ScNi3Si2 [C2/m], (11-3) surface by DFT-r2SCAN -> E_vac − EF 4.60 eV
Sr2LuOsO6 [P21/c] by DFT-HSE06 -> calculated E_gap 2.13 eV
CdCa4S5 [R3m, #160] by G₀W₀@r²SCAN -> lowest direct QP gap from one-shot GW starting from r2SCAN 3.50 eV, difference between the direct and fundamental band gaps (G0W0 from r2SCAN) 0.00 eV
SiAsS [C2/m, #12] by r²SCAN+rVV10 -> mass per unit volume 3.30 g/cm³, decomposition energy (negative if stable) 49 meV/atom, E_coh 4.03 eV per atom
Zn2TeO5 [Cmcm] by AFQMC on the volume (with the RPA's size correction) -> equilibrium volume V0 from auxiliary-field QMC 12.30 Å^3/atom, AFQMC volume correction -0.2 %, AFQMC bulk modulus 151.5 GPa
PbY3C [Pm-3m, #221] by DFT-r2SCAN -> mass per unit volume 6.82 g/cm³, decomposition energy (negative if stable) -26 meV/atom, E_coh 5.28 eV per atom, electronic DOS g(EF) 0.45 per eV per atom
Rb2Mg(H2P2O7)2·2H2O [P-1] by diffusion Monte Carlo on cohesion (with LDA's fixed nodes, against r²SCAN+rVV10) -> diffusion Monte Carlo correction to the cohesive energy -0.09 eV per atom
calcium borophosphate (CaBPO5) [P3_121, #152] by DFT-HSE06 -> calculated E_gap 7.38 eV